DFT results

With harmonic transition-state theory on r²SCAN+rVV10//rev-vdW-DF2, we obtain for the reaction Ru(dmpd)2* + O* → Ru(dmpd)* + CH3C(CH2)CHC(CH3)CH2O* on Ru(0001) (dmpd: 2,4-dimethylpentadienyl) (remark: the same calculation in rev-vdW-DF2 missed its lab check on barriers; only an estimate, as no saddle converged) a log10 of the forward rate constant in s⁻¹ (200 °C, per site at unit coverages) of 5.7, a log10 of the forward rate constant in s⁻¹ (300 °C, per site at unit coverages) of 7.2, a log10 of the forward rate constant in s⁻¹ (400 °C, per site at unit coverages) of 8.3 and a log10 of the backward rate constant in s⁻¹ (300 °C, per site at unit coverages) of -14.6.
With harmonic transition-state theory on RPBE//rev-vdW-DF2, we obtain for the surface reaction SiHCl_ads → SiH_ads + Cl_ads on single-crystal Mo(110) (remark: the barrier may be far too high, as the path may not begin at the reactant's lowest pose) a log10 of the forward rate constant in s⁻¹ (200 °C) of 5.1, a log10 of the forward rate constant in s⁻¹ (300 °C) of 6.3, a log10 of the forward rate constant in s⁻¹ (400 °C) of 7.1 and a log10 of the backward rate constant in s⁻¹ (300 °C, per site at unit coverages) of 1.2.